Simulation summary

MnHfTi3N4 [P4/nmm] | DFT (r2SCAN) | theoretical electronic band gap 0.00 eV
Be₂GeN₂O [Pmc2₁] | DFT (r2SCAN) | volume 8.7 Å³ per atom